[r2SCAN-D4/SMD//B3LYP-D4] aqueous Si-Br bond breaking on post-halogen-etch Si (Si(SiH3)3-Br cluster) with HF as the attacking species, microsolvated with 1 extra H2O, 1 mol·L⁻¹ etchant, associative (via adduct) (remark: this method missed its lab check; the change with temperature is unreliable): log10 of the Eyring rate per bond in s⁻¹ (80 °C, 1 mol/L of etchant) = 6.4
[binary-encounter-Bethe (BEB) theory on Hartree-Fock orbitals with an ωB97M-V threshold] gaseous Pt(CO)3(SMe2), name: tricarbonyl(dimethyl sulfide)platinum (remark: not checked against measurements): total electron-impact ionization cross section at 8 eV = 0.00258 Å², total electron-impact ionization cross section at 10 eV = 0.513 Å², total electron-impact ionization cross section at 12 eV = 1.38 Å², total electron-impact ionization cross section at 15 eV = 3.13 Å², total electron-impact ionization cross section at 20 eV = 6.97 Å², total electron-impact ionization cross section at 30 eV = 14.0 Å²